| compound | space group | system | functional | largest long-lived d-shell local moment in the paramagnetic state [Bohr magnetons] | largest equal-time local magnetic moment of any d shell [Bohr magnetons] |
|---|---|---|---|---|---|
| rhombohedral Ni2GaGeO6 | No. 146 | neutral nickel monovacancy (VNi) (site 1 of 2), 40-site supercell | PBEsol+DMFT | 1.800 | 1.852 |